First-principles data

Al4SbPAs2 in Pm / HSE06@PBE / calculated energy band gap 1.39 eV
hcp Ru in P63/mmc, (0001) surface, 4.3 Å film / PET-OMAD-S (machine-learned potential) / surface energy γ 2.59 J m⁻²